Calculated properties

When NbAuAl (I4mm, #107) is calculated with PBEsol, the bulk resistivity × MFP, directional mean is 12.57 10⁻¹⁶ Ω m², the resistivity–mean free path product in the basal plane is 10.31 10⁻¹⁶ Ω m², the ρ0λ along c is 22.38 10⁻¹⁶ Ω m², the Poisson's ratio from the Hill-averaged bulk and shear moduli is 0.335, the longitudinal sound velocity vl (polycrystalline) is 4.851 km/s and the transverse wave speed cT in a polycrystalline solid is 2.414 km/s.